crystal & space group & theory & remark & magnetization M [μB/atom] \\
\hline
MgScAlO$_{4}$ & #10 & r²SCAN+rVV10 & - & 0.00 \\
PtZr$_{23}$N$_{12}$ & #25 & r²SCAN & - & 0.00 \\
CaNi2As2 & I4/mmm & r²SCAN & - & 0.00 \\
MnW$_{23}$N$_{48}$ & #21 & r²SCAN & the magnetic order is undecided & 0.01 \\
Cs2AgVS4 & Fddd & r²SCAN & - & 0.00 \\
G-phase Hf$_{6}$Ni$_{16}$Ge$_{7}$ & - & r²SCAN & - & 0.00 \\
Na$_{6}$UMo$_{4}$O$_{18}$ & #2 & r²SCAN & - & 0.00 \\
Sr$_{5}$Mn$_{5}$O$_{13}$ & #83 & r²SCAN & - & 0.00 \\
beta-zirconium nitride chloride & - & r²SCAN+rVV10 & - & 0.00 \\
Ti5In2O2 & Imma & r²SCAN & the magnetic order is undecided & 0.00 \\
BaMg$_{2}$O$_{3}$ & #71 & r²SCAN & - & 0.00 \\
Tl$_{2}$Cu$_{2}$SnTe$_{4}$ & #42 & HSE & - & 0.00 \\